DFT results

According to HSE, AuBiTe2 (R-3m) has a density of states within about 0.2 eV of the Fermi level of 0.257 states/eV per atom and a mean Fermi velocity of 8.512 10⁵ m/s.
According to r²SCAN, YInF4 (C2/c) has a volume of 18.4 Å³/atom.
According to LDA, strontium aluminosilicate (SrAl2Si2O8) (P-3) has a volume of 13.3 Å³/atom.
According to SCAN0, Ba5Bi2OSe (P4/mmm) (fixed Ba5Bi2OTe cell) has a computed band gap of 1.84 eV.
According to LDA, Ti4AlSiC2 (P-6m2) (remark: doubtful: it includes the strain energy of another functional's geometry) has a formation energy of -0.83 eV/atom.
At the revTPSS level, ordered MgS0.6Te0.4 (Imm2) shows a mean electron effective mass of 0.23 m_e.
According to GGA-PBEsol, SrMgGa2 (Fm-3m) has a lowest optical phonon at the zone centre (negative if imaginary) of 87.76 cm⁻¹.
According to PET-OMat-S (machine-learned potential), ordered CdS0.8Se0.2 (Cm) (uniaxially strained by +3% along [010]) has an energy relative to the unstrained cell of 3.585 meV/atom and a uniaxial stress, positive in tension of 1.418 GPa.
At the GGA-PBEsol level, Y2LiSb4 (P-4m2) shows a lowest optical phonon at the zone centre (negative if imaginary) of 57.92 cm⁻¹, a resistivity from phonons at 300 K (in the basal plane) of 15.68 μΩ cm, a resistivity from phonons at 300 K (along c) of 82.12 μΩ cm, an electron-phonon coupling constant λ of 0.435 and an electrons' mean free path at 300 K of 8.483 nm.
At the r²SCAN level, Ag2SiTe3 (Cmc21) shows a hole mass (harmonic mean over directions) of 0.520 m_e.
At the WC level, BeCdHgS3 (P3m1) shows a mean electron effective mass of 0.12 m_e.
According to PET-OMAD-S (machine-learned potential), K2Li2TeSe (Pmc21) has a shear modulus (Hill average) of 13.86 GPa, a Young's modulus (Hill average) of 34.45 GPa, a highest zone-centre vibration of the computed cell of 312.6 cm⁻¹, an energy of mixing from KLiTe and KLiSe in the Pnma structure of 13.23 meV/atom, a Poisson's ratio (Hill average) of 0.242 and a longitudinal speed of sound in a polycrystal of 3.555 km/s.
According to GGA-PBEsol, CoAgSn4 (P4/mmm) has a lowest optical phonon at the zone centre (negative if imaginary) of 56.75 cm⁻¹.
According to GGA-PBEsol, Zn2SnSiO6 (R3) has a lowest optical phonon at the zone centre (negative if imaginary) of 109.9 cm⁻¹, a mean electronic relative permittivity of 4.512, a long-wavelength refractive index (mean over directions) of 2.124 and a birefringence (extraordinary less ordinary index) of -0.032.
According to mBEEF, Ta2CuPdAl2 (C2/m) has a volume of 14.6 Å³/atom.
According to QSGW, zinc-blende ZnS (biaxial ε_∥ = +1.6%, (110) plane) has a computed band gap of 3.95 eV. Measurements on unstrained ZnS (zinc blende, F-43m) find a band gap of 3.68 eV (direct, bulk).
At the GGA-PBEsol level, Hf2CCd (R3m) (on the lattice of Hf2CSn) shows a computed band gap of 0.00 eV.
At the PBEsol+U level, Zn3CdO2SeS (P1) (remark: doubtful: it includes the strain energy of another functional's geometry) shows an energy of mixing from Zn3CdO2S2 and Zn3CdO2Se2 in the C2 structure of 4.786 meV/atom.
At the HSE level, Sr3ZnGe3Si2 (P-62m) shows a density of states within about 0.2 eV of the Fermi level of 0.277 states/eV per atom.
At the GGA-PBEsol level, TiRh4 (I4/mmm) shows an elastic constant C33 of 379.5 GPa, an elastic constant C44 of 103.2 GPa, a Poisson's ratio (Hill average) of 0.338, a longitudinal speed of sound in a polycrystal of 5.853 km/s, a transverse speed of sound in a polycrystal of 2.897 km/s and an elastic Debye temperature of 403.1 K.
At the HSE level, FeCuN (P4/nmm) shows a density of states within about 0.2 eV of the Fermi level of 0.265 states/eV per atom, a spin polarisation near the Fermi level of -24.20 % and a largest spin moment on one atom of 3.781 μB.
According to LDA, LN-type zinc metatitanate (biaxial ε_∥ = -3%, (0001) plane) has a volume of 9.6 Å³/atom.
At the OFR2 level, Cu3Sn (P63/mmc) (+2.25% shear strain between [1-100] and [11-20]) shows a density of states within about 0.2 eV of the Fermi level of 0.284 states/eV per atom, an energy relative to the unstrained cell of 0.322 meV/atom and a shear stress of 0.419 GPa.
According to DD-r²SCANH, CsKBrI (R3m) has a computed smallest direct gap of 6.551 eV.